crystal	space group	case	method	mean density of states in a window of roughly ±0.2 eV centred on EF [states/eV per atom]	average Fermi velocity [10⁵ m/s]	E_strain [meV atom⁻¹]	half-trace of the in-plane stress tensor (compression negative) [GPa]
Au2SbSn	No. 166	under biaxial strain of +0.75% in the (11-20) plane	HSE12s	0.391	11.04	0.542	0.440